Simulation summary

| Compound | Symmetry | Case | Theory | Remark | Result |
|---|---|---|---|---|---|
| CaIn2Te2S2 | C2 | - | PET-MAD-S 1.6+D3(BJ) (machine-learned potential) | - | E_f -0.98 eV/atom |
| CsIF | I4/mmm | (110) face, 6.2 Å film | PBEsol | - | electron affinity χ 2.88 eV |
| H2NiC2N4 | Pnnm | point defect Ga_Ni, 1 in 4 | DD-RSH-CAM | - | calculated energy gap between occupied and unoccupied states 3.001 eV; total magnetization of the cell 5 μ_B; maximum local spin moment 1.832 μ_B |
| rhombohedral BiAlO3 | - | point defect Cr_Al, 1 in 8 | r2SCAN | - | total magnetization of the cell 3 μ_B; maximum local spin moment 2.518 μ_B |
| BaGeAsP | I212121 | - | MACE-MPA-0 (machine-learned potential) | - | G_Hill 13.36 GPa; isotropic Young's modulus in the Voigt–Reuss–Hill (VRH) scheme 36.37 GPa; highest phonon frequency at q = 0 for the cell used in the calculation 336.4 cm-1; E_mix (ref. BaGeP2 and BaGeAs2, both I-42d) 15.47 meV/atom; Poisson's ratio (Voigt–Reuss–Hill average) 0.361; longitudinal sound velocity vl (polycrystalline) 3.622 km s⁻¹ |
| Mg2AgInSe4 | I-42m | point defect Ga_In, 1 in 5 | HSE06 | - | substitutional energy -0.10 eV |
| Co2AuCuSn4 | P-3m1 | - | SevenNet-0 (machine-learned potential) | without LO-TO splitting | highest Γ-point phonon frequency 208 cm-1 |
| Hf3ZrNi4Ga2Bi2 | C2 | - | LDA | - | calculated E_gap 0.45 eV |
| BaNCOI | Pnma | (001) face, 5.9 Å film | PBEsol | - | ionization potential (IP) 6.32 eV |
| Ti5TaSb2 | P-4m2 | - | r2SCAN-L | - | mean density of states in a window of roughly ±0.4 eV centred on EF 1.365 states/eV per atom |
| Cu4TiTe4 | I-42m | neutral point defect Cu_Ti, 36-atom cell | HSE06 | - | calculated max. energy gap near EF 0.962 eV; calculated energy gap between occupied and unoccupied states 0.000 eV |
| BaAuGa2 | R-3m | (11-20) surface, 4.4 Å film | TM | - | mean density of states in a window of roughly ±0.2 eV centred on EF 1.058 states/eV per atom |
| CsSiTe3 | Cc | point defect P_Si (site 1 of 2), 1 in 8 | HSE06 | - | calculated max. energy gap near EF 0.544 eV; calculated energy gap between occupied and unoccupied states 0.000 eV |
| MnRu3Ir2 | P2/m | - | r2SCAN | doubtful: it includes the strain energy of another functional's geometry | E_f -0.02 eV/atom |
| In5S8 | I-4m2 | point defect Al_In (4-fold site), 1 in 10 | PBEsol | - | mean density of states in a window of roughly ±0.4 eV centred on EF 0.639 states/eV per atom |
| InNbO4 | P2/c | Tl substituting for In, 1 in 4 | PBEsol | - | substitutional energy 2.50 eV |